First-principles data

Crystal  Symmetry  Case  Method  Remark  Result
β-Ga2O3  C2/m, monoclinic  complex formed by S incorporated on the O sublattice and S incorporated on the O sublattice (S_O–S_O)  r²SCAN  -  energy of the lowest-lying structure found with net charge 0 and pair distance 3.92 Å, referenced to the closest pair -0.06 eV
HfZrO4  Pc, monoclinic  complex formed by a Zr vacancy defect and F incorporated on the O sublattice (Vac_Zr–F_O), chemically ordered alloy  r²SCAN  F_O–v_Zr can rearrange into a lower defect  energy of the lowest-lying structure found with net charge -3 and pair distance 3.53 Å, referenced to the closest pair 0.90 eV; energy of the lowest-lying structure found with net charge -3 and pair distance 3.69 Å, referenced to the closest pair 0.98 eV; energy of the lowest-lying structure found with net charge -3 and pair distance 4.5 Å, referenced to the closest pair 0.90 eV; energy of the lowest-lying structure found with net charge -3 and pair distance 4.75 Å, referenced to the closest pair 0.95 eV; energy of the lowest-lying structure found with net charge -3 and pair distance 4.79 Å, referenced to the closest pair 0.92 eV; energy of the lowest-lying structure found with net charge -3 and pair distance 4.82 Å, referenced to the closest pair 0.81 eV
bixbyite In2O3  -  complex formed by Hf incorporated on the In sublattice and F incorporated on the O sublattice (Hf_In–F_O)  r²SCAN  -  energy of the lowest-lying structure found with net charge +2 and pair distance 3.83 Å, referenced to the closest pair -0.14 eV; energy of the lowest-lying structure found with net charge +2 and pair distance 4.03 Å, referenced to the closest pair -0.21 eV; energy of the lowest-lying structure found with net charge +2 and pair distance 4.28 Å, referenced to the closest pair -0.23 eV; energy of the lowest-lying structure found with net charge +2 and pair distance 4.3 Å, referenced to the closest pair -0.23 eV; energy of the lowest-lying structure found with net charge +2 and pair distance 4.31 Å, referenced to the closest pair -0.17 eV; energy of the lowest-lying structure found with net charge +2 and pair distance 4.34 Å, referenced to the closest pair -0.15 eV
alpha-SnO  P4/nmm  Na on Sn's site next to Y on Sn's site  r²SCAN  -  energy of the lowest-lying structure found with net charge 0 and pair distance 4.94 Å, referenced to the closest pair 0.02 eV
4H-SiC  -  complex formed by Ti incorporated on the Si sublattice and N incorporated on the C sublattice (Ti_Si–N_C)  r²SCAN  -  energy of the lowest-lying structure found with net charge +1 and pair distance 3.61 Å, referenced to the closest pair 0.53 eV
cubic Sc2O3  -  complex formed by an O vacancy defect and Al incorporated on the Sc sublattice (Vac_O–Al_Sc)  r²SCAN  -  energy of the lowest-lying structure found with net charge +2 and pair distance 3.68 Å, referenced to the closest pair 0.90 eV; energy of the lowest-lying structure found with net charge +2 and pair distance 3.9 Å, referenced to the closest pair 0.79 eV; energy of the lowest-lying structure found with net charge +2 and pair distance 4.16 Å, referenced to the closest pair 0.80 eV; energy of the lowest-lying structure found with net charge +2 and pair distance 4.17 Å, referenced to the closest pair 0.80 eV; energy of the lowest-lying structure found with net charge +2 and pair distance 4.18 Å, referenced to the closest pair 0.88 eV; energy of the lowest-lying structure found with net charge +2 and pair distance 4.2 Å, referenced to the closest pair 0.83 eV
monoclinic HfO2  P21/c, monoclinic  complex formed by N incorporated on the O sublattice and In incorporated on the Hf sublattice (N_O–In_Hf)  r²SCAN  -  energy of the lowest-lying structure found with net charge -2 and pair distance 3.84 Å, referenced to the closest pair -0.06 eV; energy of the lowest-lying structure found with net charge -2 and pair distance 4.02 Å, referenced to the closest pair -0.03 eV; energy of the lowest-lying structure found with net charge -2 and pair distance 4.24 Å, referenced to the closest pair -0.06 eV; energy of the lowest-lying structure found with net charge -2 and pair distance 4.36 Å, referenced to the closest pair -0.07 eV; energy of the lowest-lying structure found with net charge -2 and pair distance 4.45 Å, referenced to the closest pair -0.04 eV; energy of the lowest-lying structure found with net charge -2 and pair distance 4.49 Å, referenced to the closest pair 0.01 eV
cubic Y2O3  Ia-3, cubic  complex formed by Zr incorporated on the Y sublattice and F incorporated on the O sublattice (Zr_Y–F_O)  r²SCAN  -  energy of the lowest-lying structure found with net charge +2 and pair distance 4.0 Å, referenced to the closest pair -0.14 eV; energy of the lowest-lying structure found with net charge +2 and pair distance 4.22 Å, referenced to the closest pair -0.16 eV; energy of the lowest-lying structure found with net charge +2 and pair distance 4.47 Å, referenced to the closest pair -0.18 eV; energy of the lowest-lying structure found with net charge +2 and pair distance 4.49 Å, referenced to the closest pair -0.18 eV; energy of the lowest-lying structure found with net charge +2 and pair distance 4.5 Å, referenced to the closest pair -0.15 eV; energy of the lowest-lying structure found with net charge +2 and pair distance 4.51 Å, referenced to the closest pair -0.15 eV